{"compound": "cyclo[C(CHC)CH(O)CHCHCH](ads) + O(ads) → cyclo[C(CHC)CH(O)CHCCH](ads) + OH(ads) on Rh(100)", "method": "optB88-vdW//rev-vdW-DF2", "remark": "the same calculation in rev-vdW-DF2 missed its lab check", "activation energy Ea (reference: reactants adsorbed separately) [eV]": 1.45}
{"compound": "reaction Ru(C6H6)(tmm)* + O* → Ru(cyclo[CCHCHCHCHCH])(tmm)* + OH* on Ru(0001) precovered with 10.1 O per nm²", "system": "1.59 nm² cell, tmm: trimethylenemethane", "method": "optB88-vdW//rev-vdW-DF2", "remark": "the same calculation in rev-vdW-DF2 missed its lab check on clean surfaces' barriers; only an estimate, as no saddle converged", "activation energy Ea (reference: reactants adsorbed separately) [eV]": 1.24}
{"compound": "the reaction IrCp(CO)2* + O* → Ir(cyclo[CCHCHCHCH])(CO)2* + OH* on Ir(111) precovered with 5.0 O per nm²", "system": "1.61 nm² cell", "method": "optB88-vdW//rev-vdW-DF2", "remark": "the same calculation in rev-vdW-DF2 missed its lab check on clean surfaces' barriers; an adsorbate's ring lies on the surface, and has nearly left its metal", "activation energy Ea (reference: reactants adsorbed separately) [eV]": 1.07}
{"compound": "reaction Ni(EtCp)* + H* → Ni* + EtCpH* on Al-terminated Ni2Al3(10-11)", "system": "EtCpH: 1-ethylcyclopentadiene", "method": "RPBE//rev-vdW-DF2", "remark": "the surface itself rearranges; the saddle is only one stage's, and another may be higher; DFT didn't follow the whole path", "activation energy Ea (reference: reactants adsorbed separately) [eV]": 3.01}
{"compound": "surface step Al(C2H5)3* + ZrF4* → Al(C2H5)3F* + ZrF3* at the Al-terminated (110) facet of D0_23-type ZrAl3", "method": "optB88-vdW//rev-vdW-DF2", "remark": "the same calculation in rev-vdW-DF2 missed its lab check; the barrier may be too low, as DFT didn't follow the whole path", "activation energy Ea (reference: reactants adsorbed separately) [eV]": 1.39}
{"compound": "hydrogen abstraction from H2O2* by acac*, yielding OOH* and Hacac*, on Pt(111)", "system": "Hacac: acetylacetone (enol), acac: acetylacetonate", "method": "optB88-vdW//rev-vdW-DF2", "remark": "the same calculation in rev-vdW-DF2 missed its lab check; a lower minimum lies just before the saddle; the top lies below the separated reactants or products", "activation energy Ea (reference: reactants adsorbed separately) [eV]": -0.17}
{"compound": "reaction of adsorbed MoF6 with adsorbed SiI3 to adsorbed MoF5 and adsorbed SiFI3 on Si-terminated hexagonal MoSi2(10-11)", "method": "rev-vdW-DF2", "remark": "this method missed its lab check; the surface itself rearranges; an adsorbate has partly split; a much lower path may exist; only an estimate, as no saddle converged; further bonds break past the saddle", "activation energy Ea (reference: reactants adsorbed separately) [eV]": 1.84}
{"compound": "reaction Ti(N(CH3)2)2Cl2* + H* → Ti(N(CH3)2)Cl2* + HN(CH3)2* on Si/Ti-terminated C54-TiSi2(131) (axes a < b < c)", "method": "r2SCAN+rVV10//rev-vdW-DF2", "remark": "the same calculation in rev-vdW-DF2 missed its lab check", "activation energy Ea (reference: reactants adsorbed separately) [eV]": 1.39}